DFT results

Crystal & Symmetry & Case & Method & Remark & γ$_{surf}$ [J/m2] \\
\hline
C$_{4}$Ta$_{2}$Ti$_{3}$ & C2/m & (0 0 1) slab, film thickness 19.6 Å & r2SCAN+SOC & doubtful: it includes the strain energy of another functional's geometry & 2.7 \\